Simulation summary

r2SCAN predicts that the (100) surface plane of Mn5Ga2B2 in Cmce, #64 (terminated by Ga over 2 Mn) has an outer atoms move out from slab middle (Ga) of -0.06 Å.